Relaxed structures from a DFT study of H2 adsorbed on Mo(321) precovered with 6.3 I per nm²

They can include metastable forms and reference structures, such as a clean host or a free molecule. Learned potentials proposed many of the starting structures, and made any amorphous part.

A slab (H2I7Mo66), relaxed in rev-vdW-DF2 with the first 30 atoms held:
75
Lattice="9.9571 0 0 -1.9914 11.1768 0 0 0 27.5" pbc="T T F"
Mo 0 0 6
Mo 7.966 1.863 6
Mo 5.974 3.726 6
Mo 3.983 5.588 6
Mo 1.991 7.451 6
Mo 0 9.314 6
Mo 2.987 0.532 6.841
Mo 0.996 2.395 6.841
Mo 8.961 4.258 6.841
Mo 6.97 6.121 6.841
Mo 4.978 7.983 6.841
Mo 2.987 9.846 6.841
Mo 5.974 1.065 7.683
Mo 3.983 2.927 7.683
Mo 1.991 4.79 7.683
Mo 0 6.653 7.683
Mo 7.966 8.516 7.683
Mo 5.974 10.379 7.683
Mo 8.961 1.597 8.525
Mo 6.97 3.46 8.525
Mo 4.978 5.322 8.525
Mo 2.987 7.185 8.525
Mo 0.996 9.048 8.525
Mo -0.996 10.911 8.525
Mo 3.983 0.266 9.366
Mo 1.991 2.129 9.366
Mo 0 3.992 9.366
Mo 7.966 5.854 9.366
Mo 5.974 7.717 9.366
Mo 3.983 9.58 9.366
Mo 6.989 0.802 10.203
Mo 5.01 2.664 10.206
Mo 3.008 4.526 10.229
Mo 1.015 6.386 10.214
Mo -0.965 8.244 10.223
Mo 6.987 10.111 10.212
Mo 6.015 5.042 11.049
Mo 0.049 10.618 11.043
Mo 0.044 1.3 11.063
Mo 8.012 3.171 11.055
Mo 4.005 6.904 11.067
Mo 2.043 8.754 11.067
Mo 3.002 1.837 11.89
Mo 1.011 3.715 11.902
Mo -0.954 5.574 11.906
Mo 6.959 7.428 11.88
Mo 4.996 9.32 11.917
Mo 3.024 11.175 11.864
Mo 6.012 2.366 12.729
Mo 4.004 4.216 12.705
Mo 7.999 9.783 12.726
Mo 8.014 0.525 12.756
Mo 2.028 6.103 12.829
Mo 0.041 7.928 12.759
Mo 0.974 10.345 13.435
Mo 1.089 1.097 13.496
Mo 9.015 2.917 13.539
Mo 6.905 4.736 13.471
Mo 5.049 6.696 13.494
Mo 3.031 8.548 13.535
Mo 2.01 3.507 14.247
Mo 4.005 1.56 14.291
Mo -0.242 5.256 14.331
Mo 7.911 7.134 14.322
Mo 6.003 9.162 14.273
Mo 3.822 10.94 14.298
H 9.125 3.735 15.245
I -0.791 9.342 15.476
I 5.571 3.465 15.644
I 8.124 0.593 15.658
I 2.08 5.896 15.716
H 8.727 6.092 15.655
I 5.859 7.232 16.318
I 2.034 1.714 16.416
I 2.814 9.559 16.449

A slab (H2I7Mo66), relaxed in rev-vdW-DF2 with the first 30 atoms held:
75
Lattice="9.9571 0 0 -1.9914 11.1768 0 0 0 27.5" pbc="T T F"
Mo 0 0 6
Mo 7.966 1.863 6
Mo 5.974 3.726 6
Mo 3.983 5.588 6
Mo 1.991 7.451 6
Mo 0 9.314 6
Mo 2.987 0.532 6.841
Mo 0.996 2.395 6.841
Mo 8.961 4.258 6.841
Mo 6.97 6.121 6.841
Mo 4.978 7.983 6.841
Mo 2.987 9.846 6.841
Mo 5.974 1.065 7.683
Mo 3.983 2.927 7.683
Mo 1.991 4.79 7.683
Mo 0 6.653 7.683
Mo 7.966 8.516 7.683
Mo 5.974 10.379 7.683
Mo 8.961 1.597 8.525
Mo 6.97 3.46 8.525
Mo 4.978 5.322 8.525
Mo 2.987 7.185 8.525
Mo 0.996 9.048 8.525
Mo -0.996 10.911 8.525
Mo 3.983 0.266 9.366
Mo 1.991 2.129 9.366
Mo 0 3.992 9.366
Mo 7.966 5.854 9.366
Mo 5.974 7.717 9.366
Mo 3.983 9.58 9.366
Mo 6.985 0.789 10.212
Mo 4.992 2.666 10.231
Mo 3.006 4.525 10.215
Mo 1.029 6.386 10.227
Mo -0.981 8.234 10.202
Mo 6.991 10.109 10.222
Mo 0.026 1.312 11.024
Mo 7.992 3.165 11.029
Mo 2.034 8.77 11.042
Mo 6.007 5.045 11.056
Mo 4.037 6.906 11.082
Mo 0.046 10.624 11.066
Mo 2.986 1.867 11.888
Mo 1.02 3.711 11.88
Mo 8.966 5.554 11.902
Mo 7.01 7.446 11.914
Mo 4.997 9.301 11.873
Mo 3.003 11.16 11.912
Mo 5.999 2.364 12.726
Mo 2.037 6.089 12.704
Mo -0.005 7.949 12.727
Mo 8.008 9.836 12.73
Mo 7.948 0.472 12.77
Mo 4.02 4.207 12.786
Mo 1.023 1.069 13.473
Mo 8.957 2.823 13.478
Mo 7.046 4.792 13.48
Mo 5.01 6.66 13.508
Mo 3.002 8.537 13.54
Mo 1.014 10.415 13.469
Mo 3.983 1.533 14.321
Mo 1.881 3.542 14.331
Mo 0.029 5.211 14.258
Mo 6.004 9.002 14.306
Mo 3.966 10.965 14.334
Mo 7.937 7.27 14.365
H 8.308 1.822 15.004
H 8.759 2.449 15.35
I 0.924 7.588 15.423
I 3.975 4.969 15.627
I 1.739 1.438 16.228
I 7.867 5.12 16.241
I 4.035 8.961 16.331
I 5.745 1.528 16.536
I 7.713 9.144 16.534

A slab (H2I7Mo66), relaxed in rev-vdW-DF2 with the first 30 atoms held:
75
Lattice="9.9571 0 0 -1.9914 11.1768 0 0 0 27.5" pbc="T T F"
Mo 0 0 6
Mo 7.966 1.863 6
Mo 5.974 3.726 6
Mo 3.983 5.588 6
Mo 1.991 7.451 6
Mo 0 9.314 6
Mo 2.987 0.532 6.841
Mo 0.996 2.395 6.841
Mo 8.961 4.258 6.841
Mo 6.97 6.121 6.841
Mo 4.978 7.983 6.841
Mo 2.987 9.846 6.841
Mo 5.974 1.065 7.683
Mo 3.983 2.927 7.683
Mo 1.991 4.79 7.683
Mo 0 6.653 7.683
Mo 7.966 8.516 7.683
Mo 5.974 10.379 7.683
Mo 8.961 1.597 8.525
Mo 6.97 3.46 8.525
Mo 4.978 5.322 8.525
Mo 2.987 7.185 8.525
Mo 0.996 9.048 8.525
Mo -0.996 10.911 8.525
Mo 3.983 0.266 9.366
Mo 1.991 2.129 9.366
Mo 0 3.992 9.366
Mo 7.966 5.854 9.366
Mo 5.974 7.717 9.366
Mo 3.983 9.58 9.366
Mo 7.002 0.798 10.21
Mo 4.982 2.671 10.211
Mo 3.007 4.519 10.217
Mo 1.009 6.394 10.229
Mo -0.984 8.241 10.215
Mo 6.993 10.117 10.216
Mo 8.008 3.173 11.049
Mo 4.029 6.899 11.042
Mo 0.05 1.315 11.066
Mo 6.014 5.046 11.074
Mo 2.029 8.764 11.055
Mo 0.045 10.617 11.075
Mo 3.011 1.867 11.918
Mo 1.02 3.716 11.87
Mo -0.984 5.566 11.929
Mo 6.996 7.462 11.881
Mo 5.02 9.305 11.891
Mo 3.005 11.17 11.866
Mo 7.96 0.465 12.731
Mo 5.993 2.338 12.711
Mo 1.993 6.047 12.713
Mo 3.992 4.232 12.782
Mo -0.003 7.907 12.8
Mo 8.013 9.801 12.759
Mo 3.013 8.499 13.428
Mo 0.957 1.111 13.505
Mo 8.969 2.915 13.48
Mo 6.972 4.855 13.48
Mo 4.929 6.697 13.492
Mo 1.069 10.466 13.491
Mo 3.985 1.484 14.311
Mo 0.025 5.207 14.314
Mo 7.867 7.148 14.333
Mo 5.97 8.997 14.33
Mo 3.982 10.977 14.302
Mo 1.942 3.516 14.353
I 6.951 2.498 15.479
I 1.102 8.45 15.453
I 3.951 5.244 15.64
I 7.987 10.581 15.586
I 2.658 1.984 16.724
I 8.591 5.853 16.724
I 4.566 9.643 16.735
H 0.166 10.048 18.667
H 0.031 9.429 19.073

A slab (H2I7Mo66), relaxed in rev-vdW-DF2 with the first 30 atoms held:
75
Lattice="9.9571 0 0 -1.9914 11.1768 0 0 0 27.5" pbc="T T F"
Mo 0 0 6
Mo 7.966 1.863 6
Mo 5.974 3.726 6
Mo 3.983 5.588 6
Mo 1.991 7.451 6
Mo 0 9.314 6
Mo 2.987 0.532 6.841
Mo 0.996 2.395 6.841
Mo 8.961 4.258 6.841
Mo 6.97 6.121 6.841
Mo 4.978 7.983 6.841
Mo 2.987 9.846 6.841
Mo 5.974 1.065 7.683
Mo 3.983 2.927 7.683
Mo 1.991 4.79 7.683
Mo 0 6.653 7.683
Mo 7.966 8.516 7.683
Mo 5.974 10.379 7.683
Mo 8.961 1.597 8.525
Mo 6.97 3.46 8.525
Mo 4.978 5.322 8.525
Mo 2.987 7.185 8.525
Mo 0.996 9.048 8.525
Mo -0.996 10.911 8.525
Mo 3.983 0.266 9.366
Mo 1.991 2.129 9.366
Mo 0 3.992 9.366
Mo 7.966 5.854 9.366
Mo 5.974 7.717 9.366
Mo 3.983 9.58 9.366
Mo 6.987 0.795 10.226
Mo 4.998 2.65 10.199
Mo 3.006 4.526 10.213
Mo 1.014 6.385 10.23
Mo -0.97 8.253 10.23
Mo 6.986 10.101 10.219
Mo 4.011 6.917 11.023
Mo 0.041 1.304 11.061
Mo 8.002 3.182 11.052
Mo 6.015 5.021 11.061
Mo 2.028 8.778 11.053
Mo 0.042 10.63 11.06
Mo 4.994 0.004 11.905
Mo 3.005 1.865 11.883
Mo 1.005 3.71 11.915
Mo -0.987 5.577 11.856
Mo 6.982 7.413 11.886
Mo 5.015 9.31 11.911
Mo 7.986 0.474 12.746
Mo 5.997 2.348 12.743
Mo 3.994 4.267 12.7
Mo 2.002 6.09 12.748
Mo 0.073 7.951 12.74
Mo 7.953 9.786 12.772
Mo 1.014 1.048 13.458
Mo 9.012 2.984 13.499
Mo 6.968 4.703 13.533
Mo 5.015 6.633 13.455
Mo 3.05 8.535 13.469
Mo 0.983 10.428 13.537
Mo 8.029 7.001 14.231
Mo 3.895 1.737 14.3
Mo 2.048 3.421 14.324
Mo -0.023 5.391 14.338
Mo 5.922 9.061 14.359
Mo 4.034 10.851 14.38
H 2.635 7.659 15.146
H 2.679 8.47 15.356
I -0.863 9.199 15.463
I 6.141 2.933 15.619
I 0.166 1.925 15.975
I 5.906 6.731 16.145
I 3.908 0.036 16.489
I 1.731 5.319 16.509
I 5.577 10.486 16.743

A slab (H2I7Mo66), relaxed in rev-vdW-DF2 with the first 30 atoms held:
75
Lattice="9.9571 0 0 -1.9914 11.1768 0 0 0 27.5" pbc="T T F"
Mo 0 0 6
Mo 7.966 1.863 6
Mo 5.974 3.726 6
Mo 3.983 5.588 6
Mo 1.991 7.451 6
Mo 0 9.314 6
Mo 2.987 0.532 6.841
Mo 0.996 2.395 6.841
Mo 8.961 4.258 6.841
Mo 6.97 6.121 6.841
Mo 4.978 7.983 6.841
Mo 2.987 9.846 6.841
Mo 5.974 1.065 7.683
Mo 3.983 2.927 7.683
Mo 1.991 4.79 7.683
Mo 0 6.653 7.683
Mo 7.966 8.516 7.683
Mo 5.974 10.379 7.683
Mo 8.961 1.597 8.525
Mo 6.97 3.46 8.525
Mo 4.978 5.322 8.525
Mo 2.987 7.185 8.525
Mo 0.996 9.048 8.525
Mo -0.996 10.911 8.525
Mo 3.983 0.266 9.366
Mo 1.991 2.129 9.366
Mo 0 3.992 9.366
Mo 7.966 5.854 9.366
Mo 5.974 7.717 9.366
Mo 3.983 9.58 9.366
Mo 6.987 0.807 10.224
Mo 4.994 2.661 10.22
Mo 3.019 4.519 10.22
Mo 1.032 6.374 10.215
Mo -0.984 8.246 10.199
Mo 6.988 10.117 10.199
Mo 7.993 3.167 11.046
Mo 4.044 6.9 11.05
Mo 2.04 8.764 11.029
Mo 0.045 1.304 11.069
Mo 6.022 5.024 11.082
Mo 0.037 10.631 11.079
Mo 4.977 0.001 11.905
Mo 2.995 1.854 11.904
Mo 1.006 3.692 11.892
Mo -0.98 5.572 11.904
Mo 6.998 7.451 11.892
Mo 5.015 9.305 11.866
Mo 7.965 0.479 12.733
Mo 2.017 6.063 12.704
Mo 0.034 7.931 12.7
Mo 7.995 9.822 12.74
Mo 6.022 2.366 12.828
Mo 4.052 4.219 12.76
Mo 2.986 8.496 13.421
Mo 9.012 2.906 13.455
Mo 7.074 4.826 13.507
Mo 4.957 6.699 13.499
Mo 1.025 10.406 13.487
Mo 0.953 1.021 13.57
Mo 2 3.455 14.282
Mo -0.011 5.384 14.269
Mo 7.914 7.288 14.271
Mo 5.833 9.024 14.332
Mo 4.006 10.875 14.299
Mo 3.817 1.564 14.359
I 1.195 7.8 15.457
I 3.878 5.117 15.621
I 8.138 9.906 15.641
H 3.052 0.469 15.734
I 6.187 2.112 15.709
I 0.174 2.409 16.113
H 3.266 1.183 16.167
I 7.88 5.549 16.425
I 4.481 9.475 16.767

A slab (H2I7Mo66), relaxed in rev-vdW-DF2 with the first 30 atoms held:
75
Lattice="9.9571 0 0 -1.9914 11.1768 0 0 0 25" pbc="T T F"
Mo 0 0 6
Mo 7.966 1.863 6
Mo 5.974 3.726 6
Mo 3.983 5.588 6
Mo 1.991 7.451 6
Mo 0 9.314 6
Mo 2.987 0.532 6.841
Mo 0.996 2.395 6.841
Mo 8.961 4.258 6.841
Mo 6.97 6.121 6.841
Mo 4.978 7.983 6.841
Mo 2.987 9.846 6.841
Mo 5.974 1.065 7.683
Mo 3.983 2.927 7.683
Mo 1.991 4.79 7.683
Mo 0 6.653 7.683
Mo 7.966 8.516 7.683
Mo 5.974 10.379 7.683
Mo 8.961 1.597 8.525
Mo 6.97 3.46 8.525
Mo 4.978 5.322 8.525
Mo 2.987 7.185 8.525
Mo 0.996 9.048 8.525
Mo -0.996 10.911 8.525
Mo 3.983 0.266 9.366
Mo 1.991 2.129 9.366
Mo 0 3.992 9.366
Mo 7.966 5.854 9.366
Mo 5.974 7.717 9.366
Mo 3.983 9.58 9.366
Mo 6.999 0.8 10.21
Mo 4.982 2.667 10.214
Mo 3 4.518 10.215
Mo 1.018 6.39 10.228
Mo -0.98 8.242 10.214
Mo 6.99 10.113 10.208
Mo 8.008 3.166 11.047
Mo 4.032 6.899 11.047
Mo 2.035 8.765 11.05
Mo 0.052 1.317 11.065
Mo 6.012 5.038 11.076
Mo 0.048 10.626 11.074
Mo 3.003 1.867 11.938
Mo 1.017 3.722 11.882
Mo -0.991 5.558 11.919
Mo 6.997 7.455 11.885
Mo 5.022 9.306 11.876
Mo 2.997 11.168 11.869
Mo 7.968 0.468 12.725
Mo 5.987 2.335 12.729
Mo 2.016 6.073 12.718
Mo 8.024 9.806 12.749
Mo 4.006 4.22 12.781
Mo -0.001 7.919 12.761
Mo 2.989 8.51 13.449
Mo 0.954 1.12 13.516
Mo 8.933 2.847 13.485
Mo 7.013 4.841 13.469
Mo 4.969 6.707 13.476
Mo 1.054 10.444 13.465
Mo 3.96 1.512 14.325
Mo 0.032 5.21 14.303
Mo 7.857 7.228 14.317
Mo 5.956 8.992 14.322
Mo 3.968 10.947 14.282
Mo 1.911 3.537 14.37
I 1.287 7.467 15.427
I 7.003 2.182 15.52
I 4.223 5.047 15.575
I -1.832 10.371 15.58
H 1.592 10.464 15.874
H 0.95 10.193 16.203
I 8.229 5.657 16.605
I 2.504 2.092 16.744
I 4.514 9.512 16.693

A slab (H2I7Mo66), relaxed in rev-vdW-DF2 with the first 30 atoms held:
75
Lattice="9.9571 0 0 -1.9914 11.1768 0 0 0 25" pbc="T T F"
Mo 0 0 6
Mo 7.966 1.863 6
Mo 5.974 3.726 6
Mo 3.983 5.588 6
Mo 1.991 7.451 6
Mo 0 9.314 6
Mo 2.987 0.532 6.841
Mo 0.996 2.395 6.841
Mo 8.961 4.258 6.841
Mo 6.97 6.121 6.841
Mo 4.978 7.983 6.841
Mo 2.987 9.846 6.841
Mo 5.974 1.065 7.683
Mo 3.983 2.927 7.683
Mo 1.991 4.79 7.683
Mo 0 6.653 7.683
Mo 7.966 8.516 7.683
Mo 5.974 10.379 7.683
Mo 8.961 1.597 8.525
Mo 6.97 3.46 8.525
Mo 4.978 5.322 8.525
Mo 2.987 7.185 8.525
Mo 0.996 9.048 8.525
Mo -0.996 10.911 8.525
Mo 3.983 0.266 9.366
Mo 1.991 2.129 9.366
Mo 0 3.992 9.366
Mo 7.966 5.854 9.366
Mo 5.974 7.717 9.366
Mo 3.983 9.58 9.366
Mo 6.997 0.787 10.216
Mo 4.999 2.658 10.232
Mo 3.006 4.511 10.215
Mo 1.02 6.391 10.212
Mo -0.985 8.249 10.216
Mo 6.989 10.118 10.226
Mo 8.006 3.16 11.049
Mo 2.034 8.772 11.036
Mo 0.043 1.306 11.065
Mo 6.013 5.035 11.054
Mo 4.037 6.898 11.053
Mo 0.033 10.624 11.073
Mo 2.999 1.858 11.935
Mo 1.024 3.721 11.878
Mo 8.963 5.556 11.898
Mo 6.996 7.451 11.898
Mo 5.014 9.309 11.9
Mo 2.987 11.173 11.887
Mo 5.994 2.353 12.725
Mo 2.031 6.092 12.687
Mo 0.014 7.919 12.724
Mo 7.984 0.478 12.786
Mo 4.018 4.202 12.779
Mo 8.015 9.816 12.823
Mo 2.951 8.523 13.444
Mo 1.056 1.114 13.508
Mo 8.955 2.891 13.467
Mo 7.036 4.779 13.486
Mo 4.979 6.661 13.486
Mo 1.027 10.396 13.461
Mo 1.896 3.583 14.329
Mo 0.052 5.251 14.269
Mo 7.877 7.242 14.285
Mo 5.806 8.917 14.331
Mo 3.912 10.966 14.339
Mo 4.02 1.473 14.357
I 1.216 7.552 15.457
I 7.865 1.476 15.624
I 4.062 4.968 15.626
I 8.093 9.606 15.774
I 7.958 5.299 16.313
I 1.826 1.676 16.365
H 5.014 1.616 16.563
H 4.823 2.357 16.635
I 4.305 9.396 16.708
